Calculated properties

Mn substituting for Ni at the (011) twin boundary in MnP-type NiSi (one solute atom per 0.66 nm²) was studied in r2SCAN (remark: not checked against measurements), where its ΔE_seg for the lowest-energy segregation site, bulk NiSi substitutional reference (negative = attractive) equals -0.08 eV.